DFT results

According to AM05, ordered Sn$_{0.1}$Ge$_{0.1}$Si$_{0.8}$ in P1 (remark: doubtful: it includes the strain energy of another functional's geometry) has a formation energy of 0.04 eV/atom.